{"formula": "AuCuIn2Pb4", "sg": "P3m1", "case": "on the lattice of AuCuIn2Sn4", "xc": "DFT-LDA", "remark": "doubtful", "density of states within about 0.2 eV of the Fermi level [states/eV per atom]": 0.368}
{"formula": "monoclinic K2HgCl4", "sg": "C2/m", "xc": "SevenNet-0+D3(BJ) (machine-learned potential)", "remark": "doubtful: it relaxed to a cell whose proportions differ from the given one's by over 8%", "lowest optical phonon at the zone centre (negative if imaginary) [cm⁻¹]": 52.52}
{"formula": "LiZn2AlO4", "sg": "I-42m", "xc": "MACE-MPA-0 (machine-learned potential)", "volume [Å³ per atom]": 11.5}
{"formula": "orthorhombic TaV2C2", "sg": "Immm", "xc": "HSE06 hybrid DFT", "energy of formation [eV per atom]": -0.71}
{"formula": "orthorhombic PbAu2SiSe4", "sg": "I222", "case": "cell parameters taken from BaAu2SiSe4", "xc": "DFT (PBEsol)", "remark": "doubtful: the gap is so narrow that the bands may be inverted", "mean electron mass [electron masses]": 0.27}
{"formula": "TiSnPt10P2", "sg": "I4/mmm", "xc": "HSE06 hybrid DFT", "remark": "doubtful: it includes the strain energy of another functional's geometry", "energy of formation [eV per atom]": -0.68}
{"formula": "tetragonal Re3P", "sg": "I-4", "xc": "DFT (PBEsol)", "volume [Å³ per atom]": 13.7}
{"formula": "MnFe3Co3", "sg": "Fmm2", "xc": "DFT (PBEsol)", "longitudinal speed of sound in a polycrystal [km/s]": 6.242, "transverse speed of sound in a polycrystal [km/s]": 3.276, "elastic Debye temperature [K]": 492.7}
{"formula": "2H-niobium diselenide", "case": "uniaxial strain ε = +1% along [11-20]", "xc": "HISS", "density of states within about 0.2 eV of the Fermi level [states/eV per atom]": 0.756}
{"formula": "hexagonal Ni3AuSn2", "sg": "P6/mmm", "xc": "DFT-LDA", "calculated band gap [eV]": 0.00}
{"formula": "F", "sg": "I-43m", "xc": "r2SCAN+D3(BJ)", "calculated band gap [eV]": 3.15}
{"formula": "tetragonal Y2Pd3ZnSi4", "sg": "P-4m2", "case": "+2% (001) biaxial strain", "xc": "PET-OMAD-S (machine-learned potential)", "energy relative to the unstrained cell [meV/atom]": 3.572, "mean in-plane stress, positive in tension [GPa]": 1.715}